Simulation summary

r²SCAN run on Si on the Co site at the Σ11 (113)[1-10] symmetric tilt grain boundary in fluorite CoSi₂, one antisite atom per 0.94 nm² (remark: not checked against measurements; the host has moments that may be an artifact; the fracture surfaces are metastable) finished: Rice-Wang change in the work of separation per antisite atom (negative if embrittling) (antisite atom at its most stable site on either fracture surface) = -1.97 eV, change in the work of separation per area (antisite atom at its most stable site on either fracture surface) = -0.34 J/m², free-surface segregation energy from a substitutional site in bulk CoSi2 (negative if bound) (antisite atom at its most stable site on either fracture surface) = -1.85 eV
r²SCAN run on Ti substituting for Si at the coincidence interface of C54 TiSi2(001) with Ta-terminated WC-type TaN(0001), one antisite atom per 1.38 nm², matched at 7:19 surface cells, rotated by 4.2°, TaN strained by -1.2% and -1.8%, with a the shortest axis and c the longest (remark: this method missed its lab check; an idealized interface, with no sites tried inside the TaN; the host has moments that may be an artifact; the conductor would break within itself first) finished: Rice-Wang change in the work of separation per antisite atom (negative if embrittling) (antisite atom on the TiSi2 fracture surface) = -0.62 eV, change in the work of separation per area (antisite atom on the TiSi2 fracture surface) = -0.07 J/m²
RPBE run on Ti substituting for Si at the coincidence interface of C54 TiSi2(001) with Si-terminated 3C-SiC(111), one antisite atom per 0.59 nm², matched at 3:7 surface cells, rotated by 10.7°, SiC strained by 1.6% and 1%, with a the shortest axis and c the longest (remark: the same calculation in r2SCAN missed its lab check; an idealized interface, with no sites tried inside the SiC) finished: Rice-Wang change in the work of separation per antisite atom (negative if embrittling) (antisite atom on the TiSi2 fracture surface) = 0.41 eV
PBEsol run on Mo substituting for Si at the coincidence interface of tetragonal MoSi2(110) with β-Si3N4(0001), Si₃N₄ strained 3.1% and 2.8% to fit a 3:1 surface-cell match at 29.9°, antisite density one per 0.53 nm² (remark: the same calculation in r2SCAN missed its lab check; an idealized interface, with no sites tried inside the Si3N4; the fracture surfaces are metastable) finished: Rice-Wang change in the work of separation per antisite atom (negative if embrittling) (antisite atom on the MoSi2 fracture surface) = 0.68 eV
PBEsol run on Al substituting for Sc at the Σ5 (310)[001] symmetric tilt grain boundary in L1_2-Al₃Sc, one antisite atom per 1.06 nm² (remark: not checked against measurements) finished: Rice-Wang change in the work of separation per antisite atom (negative if embrittling) (antisite atom at its most stable site on either fracture surface) = -0.53 eV
r²SCAN run on substitutional Ru at the Al site of the Σ5 (210)[001] symmetric tilt grain boundary in CsCl-type RuAl, one antisite atom per 1.19 nm² (remark: not checked against measurements; the host has moments that may be an artifact) finished: Rice-Wang change in the work of separation per antisite atom (negative if embrittling) (antisite atom at its most stable site on either fracture surface) = 0.53 eV, change in the work of separation per area (antisite atom at its most stable site on either fracture surface) = 0.07 J/m², free-surface segregation energy from a substitutional site in bulk RuAl (negative if bound) (antisite atom at its most stable site on either fracture surface) = 0.00 eV
RPBE run on Sc substituting for Al at the coincidence interface of Al3Sc(111) with Si-terminated 3C-SiC(111), SiC strained 4.1% and 4.1% to fit a 4:13 surface-cell match at 13.9°, antisite density one per 1.16 nm² (remark: the same calculation in r2SCAN missed its lab check; an idealized interface, with no sites tried inside the SiC; the conductor would break within itself first) finished: Rice-Wang change in the work of separation per antisite atom (negative if embrittling) (antisite atom on the Al3Sc fracture surface) = 1.18 eV
r²SCAN run on Si-site Ni at the (101) twin boundary in NiSi (MnP structure type), one antisite atom per 1.01 nm² (remark: not checked against measurements; the fracture surfaces are metastable) finished: Rice-Wang change in the work of separation per antisite atom (negative if embrittling) (antisite atom left where the cleavage finds it) = -0.35 eV, change in the work of separation per area (antisite atom left where the cleavage finds it) = -0.06 J/m², free-surface segregation energy from a substitutional site in bulk NiSi (negative if bound) (antisite atom left where the cleavage finds it) = -0.63 eV
PBEsol run on Co substituting for Si at the coincidence interface of Si-terminated CoSi2(111) with bcc Ta(110), interfacial area of 1.22 nm² per antisite, 5:8 surface-cell matching, rotated 24.7°, strains of 0.5% and -1.5% applied to Ta (remark: the same calculation in r2SCAN missed its lab check; an idealized interface, with no sites tried inside the Ta; the conductor would break within itself first) finished: Rice-Wang change in the work of separation per antisite atom (negative if embrittling) (antisite atom on the CoSi2 fracture surface) = 0.01 eV
RPBE run on Ni-for-Si substitution at the Σ5 (210)[001] STGB of fluorite NiSi₂, one antisite atom per 1.30 nm² (remark: not checked against measurements; the cut leaves faces that lie above the crystal's plain ones) finished: Rice-Wang change in the work of separation per antisite atom (negative if embrittling) (antisite atom at its most stable site on either fracture surface) = 0.71 eV
RPBE run on Al-site Ni at the [1-10] symmetric tilt Σ3 (111) grain boundary in CsCl-type NiAl, one antisite atom per 0.57 nm² (remark: not checked against measurements) finished: Rice-Wang change in the work of separation per antisite atom (negative if embrittling) (antisite atom at its most stable site on either fracture surface) = -0.19 eV
RPBE run on Si substituting for Ni at the coincidence interface of Pnma NiSi(010) with Ta-terminated WC-type TaN(0001), one antisite atom per 1.42 nm², matched at 5:19 surface cells, rotated by 7.4°, TaN strained by 3.5% and -3% (remark: the same calculation in r2SCAN missed its lab check; an idealized interface, with no sites tried inside the TaN; a lower, rearranged form on a fracture surface isn't counted; the conductor would break within itself first) finished: Rice-Wang change in the work of separation per antisite atom (negative if embrittling) (antisite atom on the TaN fracture surface) = -0.11 eV
PBEsol run on Mo substituting for Si at the coincidence interface of tetragonal MoSi2(110) with bcc Ta(110), interfacial area of 1.06 nm² per antisite, 3:7 surface-cell matching, rotated 24.7°, strains of 1.4% and -3.1% applied to Ta (remark: the same calculation in r2SCAN missed its lab check; an idealized interface, with no sites tried inside the Ta; the conductor would break within itself first) finished: Rice-Wang change in the work of separation per antisite atom (negative if embrittling) (antisite atom on the MoSi2 fracture surface) = -0.83 eV
PBEsol run on Al on the Ru site at the coincidence interface between RuAl(110) and Ti-terminated TiN(111), TiN strained 1.7% and -1.2% to fit a 13:21 surface-cell match at 11.3°, antisite density one per 1.64 nm² (remark: the same calculation in r2SCAN missed its lab check; an idealized interface, with no sites tried inside the TiN; the conductor would break within itself first) finished: Rice-Wang change in the work of separation per antisite atom (negative if embrittling) (antisite atom on the TiN fracture surface) = 0.65 eV
RPBE run on Si substituting for Co at the coincidence interface of B20 CoSi(001) with Ti(0001), interfacial area of 1.15 nm² per antisite, 6:15 surface-cell matching, rotated 0°, strains of 3.4% and -0.5% applied to Ti (remark: the same calculation in r2SCAN missed its lab check; an idealized interface, with no sites tried inside the Ti; the partner has distorted; a lower, rearranged form isn't counted; the interface was relaxed in a higher electronic state; the conductor would break within itself first) finished: Rice-Wang change in the work of separation per antisite atom (negative if embrittling) (antisite atom on the CoSi fracture surface) = -0.45 eV
r²SCAN run on Ni substituting for Al at the coincidence interface of NiAl(110) with O-terminated α-quartz SiO2(0001), one antisite atom per 1.74 nm², matched at 15:8 surface cells, rotated by 30°, SiO2 strained by 2.9% and 0.8% (remark: this method missed its lab check; an idealized interface, with no sites tried inside the SiO2; the partner has distorted; the conductor would break within itself first; the fracture surfaces are metastable; the bare oxygen-rich face may have a lower form) finished: Rice-Wang change in the work of separation per antisite atom (negative if embrittling) (antisite atom on the NiAl fracture surface) = -0.43 eV, change in the work of separation per area (antisite atom on the NiAl fracture surface) = -0.04 J/m²
r²SCAN run on substitutional Co on the Si site at the CoSi₂(111)/3C-SiC(111) coincidence interface (both sides Si-terminated), SiC strained 1.5% and 1.5% to fit a 9:13 surface-cell match at 13.9°, antisite density one per 1.10 nm² (remark: this method missed its lab check; an idealized interface, with no sites tried inside the SiC) finished: Rice-Wang change in the work of separation per antisite atom (negative if embrittling) (antisite atom on the CoSi2 fracture surface) = -0.71 eV, change in the work of separation per area (antisite atom on the CoSi2 fracture surface) = -0.10 J/m²
PBEsol run on silicon substituting for tungsten at the (211) twin boundary in C11b WSi₂, one antisite atom per 0.85 nm² (remark: not checked against measurements) finished: Rice-Wang change in the work of separation per antisite atom (negative if embrittling) (antisite atom at its most stable site on either fracture surface) = -2.33 eV
RPBE run on Co substituting for Si at the coincidence interface of B20 CoSi(001) with Ta-terminated WC-type TaN(0001), TaN strained -0.5% and -1.5% to fit a 8:21 surface-cell match at 0°, antisite density one per 1.54 nm² (remark: the same calculation in r2SCAN missed its lab check; an idealized interface, with no sites tried inside the TaN; the interface was relaxed in a higher electronic state; the host has moments that may be an artifact; the conductor would break within itself first) finished: Rice-Wang change in the work of separation per antisite atom (negative if embrittling) (antisite atom on the CoSi fracture surface) = 0.72 eV
RPBE run on Si substituting for Mo at the coincidence interface of tetragonal MoSi2(110) with N-terminated wurtzite AlN(000-1), AlN strained -2.8% and -3.1% to fit a 4:9 surface-cell match at 0.1°, antisite density one per 0.71 nm² (remark: the same calculation in r2SCAN missed its lab check; an idealized interface, with no sites tried inside the AlN; the conductor would break within itself first; the fracture surfaces are metastable; includes a transfer of charge that parted faces wouldn't have) finished: Rice-Wang change in the work of separation per antisite atom (negative if embrittling) (antisite atom on the AlN fracture surface) = -5.29 eV
RPBE run on Si substituting for Co at the coincidence interface of Si-terminated CoSi2(111) with N-terminated WC-type TaN(0001), TaN strained -2.2% and -2.2% to fit a 7:12 surface-cell match at 10.9°, antisite density one per 0.86 nm² (remark: the same calculation in r2SCAN missed its lab check; an idealized interface, with no sites tried inside the TaN; a lower structure may exist; the clean interface may be only metastable; the conductor would break within itself first; the fracture surfaces are metastable) finished: Rice-Wang change in the work of separation per antisite atom (negative if embrittling) (antisite atom on the TaN fracture surface) = -0.85 eV
PBEsol run on cobalt substituting for silicon at the B20 CoSi(001)–O-terminated α-quartz SiO₂(0001) coincidence interface, SiO₂ strained 2.9% and 1.8% to fit a 8:7 surface-cell match at 0°, antisite density one per 1.54 nm² (remark: the same calculation in r2SCAN missed its lab check; an idealized interface, with no sites tried inside the SiO2; the partner has distorted; the host has moments that may be an artifact; the interface was relaxed in a higher electronic state; the conductor would break within itself first; the fracture surfaces are metastable; the bare oxygen-rich face may have a lower form) finished: Rice-Wang change in the work of separation per antisite atom (negative if embrittling) (antisite atom on the CoSi fracture surface) = -0.89 eV
r²SCAN run on Mo substituting for Si at the coincidence interface of tetragonal MoSi2(110) with TiN(001), TiN strained 2.7% and -3.8% to fit a 6:12 surface-cell match at 1.7°, antisite density one per 1.06 nm² (remark: this method missed its lab check; an idealized interface, with no sites tried inside the TiN) finished: Rice-Wang change in the work of separation per antisite atom (negative if embrittling) (antisite atom on the MoSi2 fracture surface) = 1.15 eV, change in the work of separation per area (antisite atom on the MoSi2 fracture surface) = 0.17 J/m²
PBEsol run on Al substituting for Ni at the coincidence interface of NiAl(110) with Si-terminated 3C-SiC(111), one antisite atom per 1.16 nm², matched at 10:14 surface cells, rotated by 10.9°, SiC strained by 1.4% and -0.6% (remark: the same calculation in r2SCAN missed its lab check; an idealized interface, with no sites tried inside the SiC; a lower, rearranged form isn't counted; a lower, rearranged form on a fracture surface isn't counted; includes a transfer of charge that parted faces wouldn't have) finished: Rice-Wang change in the work of separation per antisite atom (negative if embrittling) (antisite atom on the SiC fracture surface) = -0.69 eV
r²SCAN run on Ni substituting for Si at the metastable form of the coincidence interface of Si-terminated NiSi2(111) with N-terminated TiN(111), TiN strained -2.8% and -2.8% to fit a 7:12 surface-cell match at 10.9°, antisite density one per 0.88 nm² (remark: this method missed its lab check; an idealized interface, with no sites tried inside the TiN; the clean interface may be only metastable; the conductor would break within itself first; the fracture surfaces are metastable) finished: Rice-Wang change in the work of separation per antisite atom (negative if embrittling) (antisite atom on the NiSi2 fracture surface) = -0.28 eV, change in the work of separation per area (antisite atom on the NiSi2 fracture surface) = -0.05 J/m²
RPBE run on Co on the Si site at the coincidence interface between B20 CoSi(001) and Ti-terminated TiN(111), TiN strained 1.5% and -2.4% to fit a 6:15 surface-cell match at 0°, antisite density one per 1.15 nm² (remark: the same calculation in r2SCAN missed its lab check; an idealized interface, with no sites tried inside the TiN; the interface was relaxed in a higher electronic state; the conductor would break within itself first) finished: Rice-Wang change in the work of separation per antisite atom (negative if embrittling) (antisite atom on the CoSi fracture surface) = 0.45 eV
RPBE run on Ti replacing Si at the (113) twin boundary in C54-phase TiSi₂, one antisite atom per 0.72 nm², with a the shortest axis and c the longest (remark: not checked against measurements; the fracture surfaces are metastable) finished: Rice-Wang change in the work of separation per antisite atom (negative if embrittling) (antisite atom left where the cleavage finds it) = 0.64 eV
r²SCAN run on Si substituting for Co at the coincidence interface of B20 CoSi(001) with Ru(0001), one antisite atom per 0.96 nm², matched at 5:15 surface cells, rotated by 11.6°, Ru strained by 2.5% and -1.4% (remark: this method missed its lab check; an idealized interface, with no sites tried inside the Ru; the host has moments that may be an artifact; the interface was relaxed in a higher electronic state; the conductor would break within itself first) finished: Rice-Wang change in the work of separation per antisite atom (negative if embrittling) (antisite atom on the CoSi fracture surface) = 0.23 eV, change in the work of separation per area (antisite atom on the CoSi fracture surface) = 0.04 J/m²
PBEsol run on Mo substituting for Si at the coincidence interface of tetragonal MoSi2(110) with Si-terminated 3C-SiC(111), SiC strained -2% and -2.3% to fit a 4:9 surface-cell match at 0.1°, antisite density one per 0.71 nm² (remark: the same calculation in r2SCAN missed its lab check; an idealized interface, with no sites tried inside the SiC; includes a transfer of charge that parted faces wouldn't have) finished: Rice-Wang change in the work of separation per antisite atom (negative if embrittling) (antisite atom on the SiC fracture surface) = 2.72 eV
PBEsol run on Al substituting for Co at the CoAl(110)/Si-terminated 3C-SiC(111) coincidence interface, SiC strained 3.1% and -3.3% to fit a 8:11 surface-cell match at 12.4°, antisite density one per 0.90 nm² (remark: the same calculation in r2SCAN missed its lab check; an idealized interface, with no sites tried inside the SiC; the host has moments that may be an artifact; the interface was relaxed in a higher electronic state) finished: Rice-Wang change in the work of separation per antisite atom (negative if embrittling) (antisite atom on the CoAl fracture surface) = -0.80 eV
RPBE run on Mo substituting for Si at the tetragonal MoSi₂(110)/Ta-terminated WC-type TaN(0001) coincidence interface, TaN strained 2.8% and 2.5% to fit a 4:9 surface-cell match at 0.1°, antisite density one per 0.71 nm² (remark: the same calculation in r2SCAN missed its lab check; an idealized interface, with no sites tried inside the TaN; the conductor would break within itself first) finished: Rice-Wang change in the work of separation per antisite atom (negative if embrittling) (antisite atom on the MoSi2 fracture surface) = -0.17 eV
PBEsol run on Sc on the Al site at the coincidence interface between Al₃Sc(111) and N-terminated TaN(0001) in the WC structure, TaN strained -1.6% and -1.6% to fit a 1:4 surface-cell match at 0°, antisite density one per 0.87 nm² (remark: the same calculation in r2SCAN missed its lab check; an idealized interface, with no sites tried inside the TaN; the conductor would break within itself first; the fracture surfaces are metastable) finished: Rice-Wang change in the work of separation per antisite atom (negative if embrittling) (antisite atom on the Al3Sc fracture surface) = 1.21 eV